## wurtzite gallium(III) nitride, F interstitial adjacent to an In dopant on a Ga site, charge 0, spin 1/2, about C1 symmetry, nucleus: Ga with 4 N at 1.91 to 1.94 Å, 1.91 Å from the atom with the most spin
HSE06 results
remark: this charge is never the stable one
C_Q(⁶⁹Ga): 14.7 MHz
EFG asymmetry (V_xx − V_yy)/V_zz: 0.30
spin-up minus spin-down electron count in the atom's Voronoi cell: 0.000 electrons
s contribution to the site's PAW-sphere spin magnetisation: -0.006 electrons
p-projected spin magnetization within the atom's PAW sphere: -0.011 electrons
d-orbital spin population in the atom's PAW sphere: 0.012 electrons